## SiO2 on Si(111), Si atom (bonded to 4 Si at 2.31 to 2.54 Å; 2.5 Å from the defect's centre; 1.6 Å into the Si from the interface) at interstitial H (charge -1; 0.6 Å into the amorphous SiO2 from the interface) in a stack
PBEsol ΔSCF on HSE06 geometries results
remark: atoms' shifts narrowly missed their lab check; one small model of the interface; the frozen core made Si's shifts 12% too large in test molecules
defect-induced shift in the Si 2p binding energy of the same atom: -1.10 eV
initial-state contribution to the Si 2p core-level shift relative to the same atom without the defect: -1.03 eV
Si 2p ΔBE, final-state part (with defect minus without, same atom): -0.07 eV

## β-N₄Si₃, phosphorus incorporated on the silicon sublattice (P_Si), charge +1, atom: Si with 4 N at 1.72 to 1.79 Å, 2.9 Å from the defect
r2SCAN ΔSCF results
remark: such values missed their lab check; the frozen core may make Si's shifts 10 to 20% too large
Si 2p binding energy shift with respect to the pristine bulk: 0.71 eV
initial-state contribution to the Si 2p core-level shift relative to the perfect crystal: 0.72 eV
final-state contribution to the Si 2p core-level shift relative to the perfect crystal: -0.01 eV

## SiO₂/4H-SiC (polar faces), Si atom (bonded to 4 C at 1.89 Å; 3.6 Å from the defect's centre; 5.7 Å into the 4H-SiC from the interface at the Si face (0001) of 4H-SiC) at interstitial H (charge -1; 2.5 Å into the 4H-SiC from the interface at the Si face (0001) of 4H-SiC) in a stack
PBEsol ΔSCF on HSE06 geometries results
remark: atoms' shifts narrowly missed their lab check; one small model of the interface; the frozen core made Si's shifts 12% too large in test molecules
Si 2p XPS peak shift toward higher binding energy relative to the mean line inside defect-free 4H-SiC: -0.33 eV
initial-state Si 2p CLS vs. the mean line of the defect-free 4H-SiC interior: -0.33 eV
screening term in ΔE_B(Si 2p), with the mean line inside the defect-free 4H-SiC taken as zero: 0.00 eV

## 4H-CSi, chlorine–hydrogen complex (Cl_C–Hᵢ), 4H polytype, charge +2, on the C site with 4 Si at 1.89 Å, atom: Si with 1 H at 1.46 Å, 3 C at 1.84 to 1.85 Å, 1 Cl at 2.49 Å and 2 Si at 2.62 to 2.63 Å, 1.5 Å from the defect
HSE06 ΔSCF on r2SCAN geometries results
remark: such values missed their lab check; the frozen core may make Si's shifts 10 to 20% too large
Si 2p XPS chemical shift vs. the equivalent site in the defect-free crystal: 0.44 eV
ΔE_B(Si 2p) relative to the perfect-crystal Si site average: 0.46 eV